{"compound": "Sc2MnAuC", "space_group": "P4/mmm, No. 123", "system": "at a pressure of 4 GPa", "method": "PBEsol", "remark": "not the ground state; without LO-TO splitting", "top zone-centre optical mode [1/cm]": 807}
{"compound": "SnGe2Si5", "space_group": "P-42m, No. 111", "system": "+2% uniaxial deformation along [001]", "method": "r²SCAN", "strain energy E_s [meV per atom]": 3.111, "uniaxial normal stress (compression negative) [GPa]": 2.298}
{"compound": "Sr3BaO4", "space_group": "Pm-3m, No. 221", "method": "PBEsol", "volume [Å³/atom]": 17.9}
{"compound": "Ge4C", "space_group": "R3m, No. 160", "system": "ε_biax = +3% in the (0001) plane", "method": "r2SCAN+SOC", "N(E) within ~0.2 eV of E_F [states/eV per atom]": 0.089, "strain energy E_s [meV per atom]": 19.49, "average in-plane stress (tensile positive) [GPa]": 5.347}
{"compound": "AlPOTeSe2", "space_group": "P1, No. 1", "method": "mBEEF", "reciprocal of the direction-averaged inverse hole effective mass [m0]": 1.438, "formation energy referenced to the P1 phases of AlPOSe3 and AlPOTe3 [meV per atom]": 8.104}
{"compound": "BaLaSi2Ge2", "space_group": "P-3m1, No. 164", "method": "PBEsol", "N(E) within ~0.2 eV of E_F [states/eV per atom]": 0.481, "Drude ħω_p (rms average over x, y and z) [eV]": 4.720, "basal-plane Drude plasma energy ħω_p [eV]": 5.309, "free-carrier plasma energy in the c direction [eV]": 3.235, "directionally averaged resistivity–mean free path product [10⁻¹⁶ Ω m²]": 15.07, "ρλ perpendicular to the c-axis [10⁻¹⁶ Ω m²]": 12.42}
{"compound": "MgIn2GeN4", "space_group": "I-42m, No. 121", "system": "ε_biax = -1% in the (100) plane", "method": "HSE06", "remark": "without LO-TO splitting", "top zone-centre optical mode [1/cm]": 720}
{"compound": "GaAlN2", "space_group": "P-4m2, No. 115", "system": "at a pressure of 2.5 GPa", "method": "HSE06", "theoretical bandgap [eV]": 4.18}
{"compound": "MgPbSn4Se6", "space_group": "P2/m", "system": "+2.4% shear strain between [001] and [010]", "method": "r²SCAN", "strain energy E_s [meV per atom]": 1.885, "shear stress τ [GPa]": 0.941}
{"compound": "Nb6VPt", "space_group": "Pm-3, No. 200", "method": "r²SCAN", "formation energy [eV atom⁻¹]": -0.23}
{"compound": "Ga2Al4N3As3", "space_group": "Cm, No. 8", "system": "-0.8% uniaxial deformation along [100]", "method": "PBEsol", "volume [Å³/atom]": 16.0}
{"compound": "Ag2Ru5", "space_group": "I4/mmm, No. 139", "system": "same cell size and shape as Ag2Cu5", "method": "PBEsol+DMFT", "largest screened d-shell local moment in the paramagnetic phase [μ_B]": 0.162, "largest equal-time local magnetic moment of any d shell [μ_B]": 1.576, "mass enhancement factor": 1.209}
{"compound": "NiPt2Ag3Bi6", "space_group": "R-3, No. 148", "method": "r2SCAN+rVV10", "N(E) within ~0.4 eV of E_F [states/eV per atom]": 0.354, "formation energy referenced to the P-3m1 phases of PtAgBi2 and NiAgBi2 [meV per atom]": 1.273}
{"compound": "Ga3B2P5", "space_group": "R3m, No. 160", "method": "r2SCAN+rVV10", "volume [Å³/atom]": 16.6}
{"compound": "BeMg2O3", "space_group": "Imm2, No. 44", "method": "PBEsol", "frequency of the lowest Γ-point optical mode (negative values denote imaginary frequencies) [1/cm]": 204.9, "one-third of the trace of the high-frequency dielectric tensor": 3.152, "long-wavelength index of refraction (isotropic average)": 1.775}
{"compound": "LaCd2", "space_group": "Fd-3m, No. 227", "method": "PET-OMat-S (machine-learned potential)", "formation energy [eV atom⁻¹]": -0.34}
{"compound": "CuCd2InSe4", "space_group": "Cm, No. 8", "system": "(010) in-plane biaxial strain of +2%, no out-of-plane cell relaxation", "method": "PBEsol", "strain energy E_s [meV per atom]": 7.755, "average in-plane stress (tensile positive) [GPa]": 2.289}
{"compound": "rock-salt aluminum monophosphide", "method": "PET-OMat-S (machine-learned potential)", "remark": "without LO-TO splitting", "top zone-centre optical mode [1/cm]": 197, "experiment": "AlP (zincblende, F-43m): zone-centre TO phonon = 54.5 meV"}
{"compound": "alpha-AuO2F6", "system": "at a pressure of 1 GPa", "method": "r2SCAN+D3(BJ)", "remark": "without LO-TO splitting", "top zone-centre optical mode [1/cm]": 1819}
{"compound": "In2Ga2TeSe2S", "space_group": "Cm", "method": "HSE06+D3(BJ)", "formation energy [eV atom⁻¹]": -0.57}
{"compound": "ScAuSe2", "space_group": "R-3m, No. 166", "method": "BEEF-vdW", "theoretical E_g (direct) [eV]": 1.366}
{"compound": "PtSnS", "space_group": "Pca21, No. 29", "method": "SCAN", "volume [Å³/atom]": 19.1}
{"compound": "YIrAl2", "space_group": "Cmcm", "method": "HSE12s", "volume [Å³/atom]": 18.9}
{"compound": "SnPbSi2O8", "space_group": "C2/m, No. 12", "method": "B1WC", "theoretical E_g (direct) [eV]": 2.538}
{"compound": "YGe2", "space_group": "I4/mmm, No. 139", "method": "r²SCAN", "frequency of the lowest Γ-point optical mode (negative values denote imaginary frequencies) [1/cm]": 104.0}
{"compound": "Mg2Pt4Pd2B", "space_group": "I4/mmm, No. 139", "method": "PBEsol", "electrical resistivity at 300 K [μΩ·cm]": 15.9}
{"compound": "HfZrSnS6", "space_group": "Cm, No. 8", "method": "HSE06+D3(BJ)", "volume [Å³/atom]": 21.6}
{"compound": "HfRuRhGa", "space_group": "F-43m", "system": "+4.5% biaxial strain in the (001) plane", "method": "HSE06", "frequency of the lowest Γ-point optical mode (negative values denote imaginary frequencies) [1/cm]": 143.5}
{"compound": "TaV2C2", "space_group": "Immm", "method": "LDA", "formation energy [eV atom⁻¹]": -0.59}
{"compound": "Y3Sc2In2N7", "space_group": "I4/mmm, No. 139", "method": "PBEsol", "formation energy [eV atom⁻¹]": -1.27}
{"compound": "Cd2Sn2S3Se", "space_group": "R3m, No. 160", "method": "optB88-vdW", "remark": "without LO-TO splitting", "top zone-centre optical mode [1/cm]": 229}
{"compound": "Cs2Rb2Li2BiSb", "space_group": "Pm, No. 6", "method": "r2SCAN+D3(BJ)-ATM", "formation energy [eV atom⁻¹]": -0.59}